First-principles data

We ran DFT (LDA) on a (001) film of HfO2 (about 10 Å thick, with Se for the outermost O) and found that its IP is 6.78 eV.
When ordered Sn0.8Ge0.2Se0.2Te0.8(11-20) (No. 160) (slab thickness = 8.7 Å) is calculated with DFT-r2SCAN, the IP is 4.81 eV.
We ran r²SCAN+D4 on anti-CdCl2-type cesium monoxide(11-20) (slab thickness = 6.2 Å) and found that its IP is 2.31 eV.
We ran DFT-r2SCAN on a (100) slab of ordered Ga0.4Al0.6As (thickness ≈ 8 Å, indexed as {110} in the underlying cubic cell, Sb substituted for the outermost As) and found that its IP is 4.83 eV.
When the (100) surface of LaScAl2O6 (Imm2) (5.3 Å film) is calculated with DFT (LDA) (remark: doubtful: the cells may differ in a second way, such as a distortion that only some of them made, so their differences needn't come from the stated change), the IP is 5.24 eV.
We ran DFT-PBE on ordered Cd0.5Zn0.5O(11-20) (No. 160) (slab thickness = 3.4 Å) and found that its IP is 5.54 eV.
We ran HSEsol on a neutral vacancy on the Sb sublattice in a sheet of Sb2SeTe2 (supercell of 35 atoms) (remark: doubtful) and found that its IP is 5.37 eV.
When 4H-carborundum(10-10) (5.3 Å layer with hydrogen surface passivation) is calculated with HSE03, the IP is 5.62 eV.